PtNiTe2 (R3m, #160), -0.5% biaxial strain in the (0001) plane by PBE+D3(BJ) → perpendicular strain ε_⊥ along the (0001) normal 0.644 %
InGaO3 (P63/mmc, #194), +0.8% biaxial strain in the (0001) plane by DFT-PBE → perpendicular strain ε_⊥ along the (0001) normal -0.758 %
Li2TaNbO6 (R-3, #148), +1.5% biaxial strain in the (0001) plane by DFT-PBEsol → perpendicular strain ε_⊥ along the (0001) normal -1.073 %
InAlZnO4 (R3m, #160), +2% biaxial strain in the (0001) plane by DFT-PBE → perpendicular strain ε_⊥ along the (0001) normal -1.746 %
TiFeO3 (R3c, #161), +0.75% biaxial strain in the (0001) plane by DFT-PBEsol → perpendicular strain ε_⊥ along the (0001) normal -0.783 %
Ni3TeO6 (R3, #146), -2% biaxial strain in the (0001) plane by DFT-r2SCAN → perpendicular strain ε_⊥ along the (0001) normal 1.857 %
Hf2Si3C4Ge (R3m, #160), -1.5% biaxial strain in the (0001) plane by rev-vdW-DF2 → perpendicular strain ε_⊥ along the (0001) normal 0.680 %
SnHf3O8 (P3m1, #156), +0.8% biaxial strain in the (0001) plane by DFT (LDA) → perpendicular strain ε_⊥ along the (0001) normal -1.118 %
PbZnS2 (R-3m, #166), -3% biaxial strain in the (0001) plane by rev-vdW-DF2 → perpendicular strain ε_⊥ along the (0001) normal 3.345 %
Nb4VN5 (P-6m2, #187), +1% biaxial strain in the (0001) plane by DFT-PBEsol → perpendicular strain ε_⊥ along the (0001) normal -0.350 %
Cd5SeTe4 (R3m), +0.8% biaxial strain in the (0001) plane by DFT-PBEsol → perpendicular strain ε_⊥ along the (0001) normal -0.672 %
Al4Se3S (P3m1, #156), +0.8% biaxial strain in the (0001) plane by r²SCAN+D3(BJ) → perpendicular strain ε_⊥ along the (0001) normal -0.417 %
TaV2MoCN3 (P3m1, #156), +2.4% biaxial strain in the (0001) plane by DFT-PBE → perpendicular strain ε_⊥ along the (0001) normal -0.968 %
rhombohedral Bi (R-3m), +1.5% biaxial strain in the (0001) plane by DFT-PBEsol → perpendicular strain ε_⊥ along the (0001) normal -1.735 %
Ga3AlO6 (R3, #146), -1.5% biaxial strain in the (0001) plane by DFT-PBE → perpendicular strain ε_⊥ along the (0001) normal 0.993 %
TiReS2Se2 (P-6m2, #187), -0.75% biaxial strain in the (0001) plane by PBE+D3(BJ) → perpendicular strain ε_⊥ along the (0001) normal 0.205 %
GeBi2Sb2Te7 (P3m1, #156), +2% biaxial strain in the (0001) plane by rev-vdW-DF2 → perpendicular strain ε_⊥ along the (0001) normal -2.190 %
WN (P63mc, #186), +1.5% biaxial strain in the (0001) plane by DFT-PBEsol → perpendicular strain ε_⊥ along the (0001) normal -1.077 %
BiVC2 (P63mc), +1.2% biaxial strain in the (0001) plane by PBE+D3(BJ) → perpendicular strain ε_⊥ along the (0001) normal -1.243 %
Co3Ni4Cu3 (P3m1, #156), +1% biaxial strain in the (0001) plane by DFT-r2SCAN → perpendicular strain ε_⊥ along the (0001) normal -0.583 %
CrVSe2Te2 (P-6m2, #187), +3% biaxial strain in the (0001) plane by rev-vdW-DF2 → perpendicular strain ε_⊥ along the (0001) normal -2.895 %
RuPdSi4 (R-3m), -0.5% biaxial strain in the (0001) plane by DFT-PBE → perpendicular strain ε_⊥ along the (0001) normal 0.559 %
AgAlTe2 (P-3m1), +3% biaxial strain in the (0001) plane by DFT-PBE → perpendicular strain ε_⊥ along the (0001) normal -3.010 %
GeGa2Te4 (R-3m, #166), +0.8% biaxial strain in the (0001) plane by rev-vdW-DF2 → perpendicular strain ε_⊥ along the (0001) normal -0.952 %
TaSiC2 (P63mc, #186), +2.25% biaxial strain in the (0001) plane by DFT-PBEsol → perpendicular strain ε_⊥ along the (0001) normal -1.224 %
Li4Fe3NiO8 (R-3m, #166), -1.2% biaxial strain in the (0001) plane by DFT-PBEsol → perpendicular strain ε_⊥ along the (0001) normal 0.824 %
CuI (P3m1, #156), -2% biaxial strain in the (0001) plane by r²SCAN+D3(BJ) → perpendicular strain ε_⊥ along the (0001) normal 0.860 %
MgZn4O5 (R3m, #160), -0.5% biaxial strain in the (0001) plane by DFT-PBEsol → perpendicular strain ε_⊥ along the (0001) normal 0.416 %
Ag3AsS3 (R3c), -1.2% biaxial strain in the (0001) plane by DFT-r2SCAN → perpendicular strain ε_⊥ along the (0001) normal 2.209 %
GeSi7 (R3m), -2.25% biaxial strain in the (0001) plane by DFT-PBEsol → perpendicular strain ε_⊥ along the (0001) normal 1.060 %
NbMo3N4 (P-6m2, #187), +0.5% biaxial strain in the (0001) plane by DFT-PBE → perpendicular strain ε_⊥ along the (0001) normal -0.263 %
HfTa2NbN4 (P-6m2, #187), +1.2% biaxial strain in the (0001) plane by DFT-PBEsol → perpendicular strain ε_⊥ along the (0001) normal -0.601 %